First-principles data

Formula & Space group & Case & Theory & Remark & Result \\
\hline
NbNi₄ & I4/m & - & MS2 & doubtful: it includes the strain energy of another functional's geometry & ΔEf -0.16 eV atom⁻¹ \\
TaNb2Mo5 & I4/mmm & - & r2SCAN+SOC & - & density of states within about 0.2 eV of the Fermi energy 0.478 states/eV per atom \\
Pb₅Se₃Te₂ & Immm & - & GFN1-xTB (tight binding) & without LO-TO splitting & highest-frequency Γ mode without LO–TO splitting 184 cm⁻¹ \\
AgCu₂AlS₄ & I4̄2m & - & DFT (LDA) & doubtful: it includes the strain energy of another functional's geometry & ΔEf -0.57 eV atom⁻¹ \\
Zr₄RhGe & I422 & - & DFT (LDA) & - & density of states within about 0.2 eV of the Fermi energy 0.926 states/eV per atom \\
SnPb₄SeTe₄ & C2/m & -1% uniaxial deformation along [001] & MACE-MPA-0 (machine-learned potential) & - & strain energy 0.365 meV atom⁻¹; stress along the uniaxial loading direction (positive for tension) -0.339 GPa \\
LaIr₃Pt₂ & P6/mmm & - & TM & - & theoretical band gap 0.00 eV \\
InAl₃Sb₂As₂ & P3m1 & - & DFT (r2SCAN) & - & density 4.465 g/cm3; average nearest-neighbour interatomic distance 2.578 Å; unit-cell edge length a 4.242 Å; lattice parameter c 14.06 Å; average nearest-neighbor distance at the 4-coordinate Sb site 2.674 Å \\
Ta₂SiB & P6₃/mmc & lattice parameters set to Ta₂GaB values & DFT (r2SCAN) & - & electrical resistivity at 300 K 15.2 μΩ·cm \\
ScInY2N4 & Cm & - & DFT (PBEsol) & - & lowest q = 0 optical phonon frequency ν_opt (minus sign if imaginary) 106.8 cm⁻¹ \\
Ti₆GaSi & P6̄m2 & - & PET-OMat-S (machine-learned potential) & - & lowest q = 0 optical phonon frequency ν_opt (minus sign if imaginary) 112.4 cm⁻¹ \\
AlNbO₄ & I4̄m2 & relaxed from I4̄m2 & DFT (PBEsol) & - & second-order elastic constant C13 128.9 GPa; second-order elastic constant C33 220.9 GPa; second-order elastic constant C44 51.45 GPa; polycrystalline Poisson's ratio ν (Hill average) 0.339; longitudinal wave velocity of the polycrystalline aggregate 7.818 km/s; polycrystalline shear wave velocity 3.858 km/s \\
BiSbTe₃ & P2/m & - & HISS+SOC & doubtful: the k-points may have missed a band edge, or a crossing of bands & theoretical smallest valence-to-conduction band gap at the same k-point 0.264 eV \\
Ga₅As₂Sb₃ & R3m & - & DFT (PBEsol) & without LO-TO splitting & highest-frequency Γ mode without LO–TO splitting 251 cm⁻¹ \\
ScInTe₃ & P2₁/m & - & DFT (r2SCAN) & - & lowest q = 0 optical phonon frequency ν_opt (minus sign if imaginary) 24.33 cm⁻¹ \\
ZnHgTe₂ & P3m1 & - & Stillinger-Weber (force field) & - & cell volume per atom 30.9 Å3/atom \\
Ca₃Pd₆SnPb₂ & Immm & - & optB88-vdW & - & density of states within about 0.4 eV of the Fermi energy 0.497 states/eV per atom; energy of mixing ΔE_mix (reference states: CaPd₂Sn and CaPd₂Pb, both in space group R3̄m) -10.25 meV atom⁻¹ \\
Zn₃Sc₂O₆ & R3m & - & DFT (PBEsol) & - & ΔEf -2.37 eV atom⁻¹ \\
TiIn4N5 & I-4m2 & - & DFT (r2SCAN) & without LO-TO splitting & highest-frequency Γ mode without LO–TO splitting 582 cm⁻¹ \\
CdY₂ScN & P4/mmm & - & DFT (r2SCAN) & - & density 5.557 g/cm3; average nearest-neighbour interatomic distance 2.516 Å; unit-cell edge length a 4.842 Å; lattice parameter c 4.451 Å; average nearest-neighbor distance at the 12-coordinate Cd site 3.333 Å \\
Zr2CoIr3In2 & C222 & +3% biaxial strain in the (010) plane & hybrid DFT (HSE06) & - & theoretical band gap 0.00 eV \\
ZrTiV₂S₈ & C2/m & - & HSE06+D3(BJ) & - & cell volume per atom 18.2 Å3/atom \\
ZrNi₂Si₂ & I4/mmm & (110) plane strained biaxially by -2.25% & PET-OMat-S (machine-learned potential) & without LO-TO splitting & highest-frequency Γ mode without LO–TO splitting 522 cm⁻¹ \\
MgHg₃S₄ & P3m1 & under +6.75% shear between [11̄00] and [0001] & hybrid DFT (HSE06) & without LO-TO splitting & highest-frequency Γ mode without LO–TO splitting 347 cm⁻¹ \\
Li₂Mg₂TlGaO₆ & C2 & - & DD-r2SCANH & - & theoretical band gap 4.19 eV \\
SrAuNiZn & R3m & - & DFT (r2SCAN) & - & cell volume per atom 21.7 Å3/atom \\
LaPtGe₃ & I4mm & - & hybrid DFT (HSE06) & - & lowest q = 0 optical phonon frequency ν_opt (minus sign if imaginary) 78.62 cm⁻¹ \\
Mn₂OSe & I4̄2d & - & PET-OMat-S (machine-learned potential) & not the ground state & second-order elastic constant C44 32.27 GPa; polycrystalline Poisson's ratio ν (Hill average) 0.401; longitudinal wave velocity of the polycrystalline aggregate 4.560 km/s; polycrystalline shear wave velocity 1.850 km/s; Debye temperature from elastic constants 231.7 K \\
CsCaAs & P4/nmm & - & DFT (PBEsol) & - & bulk elastic modulus 22 GPa \\
In₂Al₄N₃P₃ & P3m1 & - & MACE-MPA-0 (machine-learned potential) & without LO-TO splitting & highest-frequency Γ mode without LO–TO splitting 672 cm⁻¹ \\
Cu₂SnTe₃ & Imm2 & under 3 GPa & DFT (r2SCAN) & - & cell volume per atom 27.3 Å3/atom \\
Ta2MoNi & P4/mmm & - & DFT (r2SCAN) & - & density of states within about 0.2 eV of the Fermi energy 0.866 states/eV per atom; avg. Fermi velocity vF 3.411 10⁵ m/s \\